K$_3$ScP$_2$O$_8$ (P-3m1) was studied in r²SCAN+rVV10, where its density equals 3.06 g/cm³, its decomposition energy (negative if stable) equals 6 meV per atom and its cohesive energy equals 5.45 eV/atom.

PdGeSb (P21/c) was studied in r²SCAN+rVV10, where its atomic volume equals 20.2 Å³ per atom.

The (211) face of Zn$_3$Mo$_3$N (Fd-3m) was studied in DFT-PBEsol, where its surface energy σ equals 2.30 J m-2.

Within DFT-r2SCAN, BiSn$_4$In (C2/m) is found to have a compression modulus of 34 GPa.